{"compound": "monoclinic hafnia", "system": "complex formed by a S substitutional on O and a Si substitutional on Hf, q = -1, S = 1/2, 4-fold coordinated O site with a mean Hf–O distance of 2.20 Å, approximate C1 symmetry", "method": "DD-PBE0 on HSE06 geometries", "remark": "this charge is never the stable one", "integrated spin density summed over all Hf sites [electrons]": 0.18, "integrated spin density summed over all O sites [electrons]": 0.28, "integrated spin density summed over all S sites [electrons]": 0.14, "integrated spin density summed over all Si sites [electrons]": 0.39}